orthorhombic ZrSnS<sub>4</sub> (Imma), (110) slab, 7.7 Å thin film by DFT (r2SCAN) -> nearest-neighbor distance averaged over all atoms 2.443 Å, extent of the slab's atomic coordinates along the surface normal 5.950 Å, smallest interatomic separation 2.395 Å
CaLa2ZrO6 (P21/c), (010) surface, 12.0 Å film by hybrid DFT (HSE06) -> nearest-neighbor distance averaged over all atoms 2.152 Å, extent of the slab's atomic coordinates along the surface normal 10.72 Å, smallest interatomic separation 1.944 Å
cubic Ti<sub>6</sub>Al<sub>2</sub>C (Fm-3m), (111) slab, 9.4 Å thin film by DFT (PBEsol) -> nearest-neighbor distance averaged over all atoms 2.239 Å, extent of the slab's atomic coordinates along the surface normal 7.209 Å, smallest interatomic separation 2.040 Å
tetragonal Hf<sub>5</sub>Fe<sub>4</sub>Cu (P4/mmm), (101) slab, 12.1 Å thin film by DFT (r2SCAN) -> nearest-neighbor distance averaged over all atoms 2.606 Å, extent of the slab's atomic coordinates along the surface normal 11.16 Å, smallest interatomic separation 2.449 Å